Computed values

Nb₇HfC₂N₆ (Pmm2, orthorhombic), under 5 GPa by PBE => longest distance from Hf to its first shell of neighbours 2.245 Å, change in volume -1.631 %
Bi₂CoHf₆ (P-62m, hexagonal), biaxial ε∥ = +3%, (0001) plane by PBE (remark: doubtful) => longest distance from Hf to its first shell of neighbours 3.545 Å
ordered Hf₀.₅Ti₀.₅GeSi (F222, orthorhombic), biaxial ε∥ = -1.2%, (001) plane by PBE => longest distance from Hf to its first shell of neighbours 2.881 Å, strain normal to the (001) plane 0.501 %
WHfO₄ (P2₁/c, monoclinic), +0.5% [010] uniaxial strain by LDA => longest distance from Hf to its first shell of neighbours 2.125 Å, mean transverse strain -0.222 %
HfZr3N4 (C2/m), -2.4% uniaxial strain along [100] by PBEsol => longest distance from Hf to its first shell of neighbours 2.253 Å, mean transverse strain 0.655 %
Zr3HfO8 (Pmm2), +0.75% uniaxial strain along [100] by PBEsol => longest distance from Hf to its first shell of neighbours 2.068 Å, mean transverse strain -0.249 %
ordered HfS₀.₅Se₀.₅Te (Cm, monoclinic), biaxial ε∥ = -1%, (100) plane by PBE+D3(BJ) => longest distance from Hf to its first shell of neighbours 2.878 Å, strain normal to the (100) plane 0.441 %
ordered Hf₀.₅Ti₀.₅O₂ (Pmn2₁, orthorhombic), under 20 GPa by PBE => longest distance from Hf to its first shell of neighbours 2.040 Å, change in volume -8.407 %